DFT results

Sc(N(CH3)2)2 adsorbed on Sc/Si-terminated ScSi(010) (axes c < a < b)
functional: rev-vdW-DF2
d(Sc_ads–Si_surf), shortest: 2.60 Å
shortest scandium-scandium bond from adsorbate to surface: 3.17 Å
d(N_ads–Sc_surf), shortest: 2.26 Å
scandium–nitrogen bond length in the adsorbate: 2.15 Å
maximum C-N bond length within the adsorbate: 1.47 Å
maximum Sc-C bond length within the adsorbate: 2.62 Å